Simulation summary

Within PBEsol on HSE06 geometries, a N interstitial complexed with an Al substitutional on Ga in hexagonal GaN (charge +2, spin 1/2, about C1 symmetry, nucleus: Ga with 4 N at 1.92 to 1.97 Å, 5.36 Å from the atom with the most spin) (remark: the isotropic part lacks core polarization) is found to have an A_iso(⁶⁹Ga) of 12.3 MHz and an axial hyperfine coupling constant b of ⁶⁹Ga (with A∥ = a + 2b) of 1.11 MHz.

Within r²SCAN on HSE06 geometries, Zn on Ga's site in β-Ga2O3 [C2/m] (charge 0, spin 1/2, on the Ga site with 4 O at a mean 1.84 Å, about Cs symmetry, nucleus: Ga with 6 O at 1.92 to 2.08 Å, 2.05 Å from the atom with the most spin, mean of 2 alike) (remark: the isotropic part lacks core polarization; in a test radical the isotropic part was over 25% off the all-electron value) is found to have an A_iso(⁶⁹Ga) of -51.0 MHz and an axial hyperfine coupling constant b of ⁶⁹Ga (with A∥ = a + 2b) of -0.90 MHz.